At the PET-MAD-S 1.6 (machine-learned potential) level, Cd2Hg3STe4 (Cm) shows a lowest zone-center optical phonon frequency (negative if imaginary) of 17.79 cm⁻¹. At the OFR2 level, Ba3Sr (P-6m2) shows a DOS near E_F (about ±0.2 eV) of 1.670 states/eV per atom and a mean Fermi velocity ⟨v_F⟩ of 1.864 10⁵ m/s. According to optB88-vdW, a neutral Cd-on-Te antisite (site 1 of 6) in Cd3Hg2ZnTe6 (Pm) (24-atom cell, from the pure elements) (remark: doubtful: it includes the strain energy of another functional's geometry) has an E_f of 2.28 eV. According to HSE06, the (10-10) surface plane of CaNi2Ga (P6_3/mmc) (10.6 Å film) has a calculated electronic band gap of 0.00 eV. According to MS1, the (11-20) surface plane of CdZn4S2Te3 (R3m) (8.3 Å film) has a calculated electronic band gap of 2.01 eV. According to WC, the (001) surface plane of Nb6Mo5Mn (Immm) (6.7 Å film) (remark: doubtful: it includes the strain energy of another functional's geometry) has a γ_surf of 3.08 J/m². According to PBEsol, Rb2TeSe2 (Cmc21) (remark: doubtful) has a one-third of the trace of the high-frequency dielectric tensor of 10.90 and an orientationally averaged refractive index in the long-wavelength limit of 3.302. According to HSE06, neutral Va_Fe in Mn3FeSi4 (R3) (32-atom cell) has a DOS near E_F (about ±0.4 eV) of 0.298 states/eV per atom, a spin polarisation near the Fermi level of -17.36 %, a net spin magnetisation per cell of 33.97 μB and a largest on-site spin moment of 2.984 μB.